Computed values

According to LDA, ZnO (P42/mnm) (at 1.5 GPa) has a calculated minimum direct energy gap of 1.074 eV. As measured, ZnO (P63mc) at ambient pressure has a band gap of 3.2 eV (bulk).

At the HSE06@PBE level, gallium aluminum antimonide (Ga2AlSb3) (P3m1) shows a calculated minimum direct energy gap of 0.905 eV.

At the PBE level, TeSe5 (P1) shows a calculated minimum direct energy gap of 0.296 eV.

At the PBE0@PBE level, lutetium aluminum oxide (LuAlO3) (R3m) ((0001) in-plane biaxial strain of -1%) shows a calculated minimum direct energy gap of 6.284 eV.

According to revPBE+D3(BJ), rock-salt BaO (Fm-3m) has a calculated minimum direct energy gap of 2.179 eV. In the lab, it shows a smallest direct gap of 3.98 eV (NaCl type, single crystal, 2 K, direct gap at X point).

At the HSE06@PBE level, barium strontium oxide (BaSrO2) (P4/mmm) shows a calculated minimum direct energy gap of 3.728 eV.

At the PBE+D3(BJ) level, WO2 (P63/mmc) shows a calculated minimum direct energy gap of 1.514 eV.

According to PBEsol, indium gallium aluminum antimonide (InGa2Al2Sb5) (Imm2) (at a pressure of 6 GPa) has a calculated minimum direct energy gap of 0.572 eV.